Formula, Symmetry, System, Method, Remark, Result
free-standing (101) slab of tetragonal (P42/nmc) HfO2 with 6 cation layers, -, "indexing cell: 3.6 × 3.6 × 5.2 Å, supercell: 1×2, surfaces: bare", one-shot HSE06 on r²SCAN+rVV10 orbitals and geometries, not checked against measurements; it may have no barrier to the lower form; only metastable, surface formation energy (mean of both faces) 1.2 J m-2; energy with respect to the bulk monoclinic (P21/c) phase 427.4 meV per cation
gaseous NCCC, -, -, ωB97M-V//ωB97X-D3(BJ), not checked against measurements, electron affinity (adiabatic) 4.50 eV
"SnF4-adsorbed hydroxylated α-Al2O3 (0001) surface, 15.3 bridging OH groups/nm²", -, "coverage 0.73 per nm², reacted: split into SnOHF3 (with OH from the surface, on O) and F (on Al), 1 Sn-F bond opened", rev-vdW-DF2//r²SCAN+rVV10, not checked against measurements; other products may be lower, "ΔE_ads, reactive, from the gas phase (exothermic < 0) -2.23 eV"
clean Ru(0001) surface, -, "reaction Hf(NMe2)4 → Hf(NMe2)3* + NMe2* (Hf(NMe2)4 = tetrakis(dimethylamido)hafnium) at a full inhibitor layer of pivalic acid (bound by tBuCOOH → C5H9O2* + ½ H2; 3.8 per nm²), less one molecule per cell,, surface cell area 1.57 nm², p = 10 Pa", transition-state theory on optB88-vdW//r²SCAN+rVV10, "not checked against measurements; from a constrained structure, not a true saddle; the inhibitors move aside, over an unknown barrier; with estimated vibrations", log10(k/s⁻¹) from the adsorbed state at 250 °C -29.1
low quartz (silicon dioxide), -, "As atom occupying a Si lattice site (As_Si), M_tot = 0 μ_B at q = +1, M_tot = 1 μ_B at q = 0", DFT-HSE06, one charge is never the lowest (negative U); such energies were too low in their lab check, vertical emission energy for recombination of a conduction band electron with the defect in charge state +1 0.97 eV; vertical optical transition energy for electron ionization at q = 0 6.21 eV; vertical photoluminescence energy for hole capture at charge 0 1.62 eV; vertical photoionization energy for hole emission from charge state +1 6.85 eV
BN, F-43m, "C on B's site next to interstitial H, charge 0, atom: N with 1 C at 1.48 Å and 3 B at 1.53 to 1.60 Å, 1.5 Å from the defect", DFT-r2SCAN, -, ground-state partial charge on nitrogen from Bader analysis -1.84 e; change in N Bader charge relative to the perfect crystal 0.35 e
the reaction MoI3* → MoI2* + I* on Mo(111), -, -, harmonic transition-state theory on optB88-vdW//rev-vdW-DF2, the same calculation in rev-vdW-DF2 missed its lab check on barriers, "log10(k_f/s⁻¹) at 200 °C 8.9; log10(k_f/s⁻¹) at 300 °C 9.5; log10(k_f/s⁻¹) at 400 °C 9.9; log10 of the reverse rate coefficient in s⁻¹ per surface site at 300 °C, for unit coverages of the reacting species 9.3"
Zr-alloyed RP Sr4Ti3O10 (1 Ti → Zr per 2 f.u.), -, "sp. gr. C2/m, zero applied stress", r²SCAN+rVV10, not checked against measurements, O contribution to the valence band maximum 0.98; CBM Ti fraction 0.95
a shorted capacitor of tetragonal (P4mm) PbZr0.5Ti0.5O3 (001) between Ag(001) electrodes, -, "17 cation planes thick, ending in PbO, ordered alloy, fcc Ag strained to fit the film, single domain", r²SCAN+rVV10, not checked against measurements, minimum in-plane principal strain applied to the electrode to match the film (positive for tension) -2.4 %; algebraically larger principal strain of the electrode made commensurate with the film (compression negative) -2.4 %
gas-phase reaction Ru(CO)4(SMe2) → Ru(CO)3(SMe2) + CO, -, -, r²SCAN-D4//PBE0-D3(BJ), this method missed its lab check, reaction enthalpy for bond cleavage at 298 K 132.7 kJ mol⁻¹
one Ir atom on a free-standing trigonal-prismatic (1H) MoTe2 monolayer missing one Te atom from its upper face, -, at the first-order saddle point of the penetration path, r²SCAN+rVV10, -, z (mid-plane of the sheet = 0) -2.52 angstrom; Q_B(Ir) -0.57 e; μ_Ir (Hirshfeld) 0.40 μ_B; total magnetic moment 1 μ_B; shortest Ir-Te distance 2.46 angstrom; shortest Ir-Mo distance 2.58 angstrom
"2,2,6,6-tetramethyl-3,5-heptanedione (enol) adsorbed on W(110), with half a layer of O in threefold hollows (2×1)", -, "undissociated, 0.59 molecules/nm²", vdW-DF2, not checked against measurements, "adsorption energy, negative when adsorption is favourable -0.84 eV"
amorphous gallium zinc oxide with an atomic Ga:Zn ratio of 2:1, -, "Zn atom (neighbours O at 1.99, 2.02 and 2.04 Å; H at 1.71 Å; nearest metal Zn at 2.90 Å; 1.71 Å from the defect) at an O vacancy holding one H (charge 0; as H on metal; the missing O was bonded to 2 Ga and 2 Zn; nearest metals Ga at 1.9 Å, Zn at 2.1 Å, Ga at 2.1 Å, Zn at 3.2 Å and Ga at 3.2 Å)", DFT-r2SCAN, a learned potential made the glass; this form is never the stable one in HSE06, integrated s spin density within the atom's PAW sphere 0.010 electrons; p contribution to the atom's net spin in its projector augmented-wave (PAW) sphere 0.012 electrons; local d spin magnetization in the PAW sphere 0.005 electrons
β-trisilicon tetranitride, P63/m, "P-P pair (P_Si–P_Si), charge +1, spin 1/2, about C1 symmetry, nucleus: N with 2 P at 1.58 to 2.08 Å and 1 Si at 1.73 Å, 2.08 Å from the atom with the most spin", r²SCAN on HSE06 geometries, this charge is never the stable one, ¹⁴N nuclear quadrupole coupling constant -2.72 MHz; integrated spin magnetization in the atom's Voronoi volume 0.205 electrons
gaseous OsCp, -, name: (cyclopentadienyl)osmium, ωB97X-D3(BJ), a structure keeps a stray imaginary mode, q_Hirshfeld(Os) -0.01 e; charge on the Cp moiety from Hirshfeld population analysis 0.01 e; Hirshfeld spin density on Os 0.93; Cp spin population (Hirshfeld) 0.07
clean Ir(111) surface, -, "O atom (bonded to H and C) of intact adsorbed EtCOOH, adsorbed at a surface density of 0.98 × 10¹⁴ per cm²", r²SCAN ΔSCF on r²SCAN+rVV10 geometries, not checked against measurements, "core-level O 1s binding-energy shift (relative to O bonded to H and C in gaseous EtCOOH, after adding the adsorbate-free surface's work function) -1.35 eV; initial-state part of the O 1s shift (relative to O bonded to H and C in gaseous EtCOOH, after adding the adsorbate-free surface's work function) 1.58 eV; final-state (screening) part of the O 1s shift (relative to O bonded to H and C in gaseous EtCOOH, after adding the adsorbate-free surface's work function) -2.93 eV"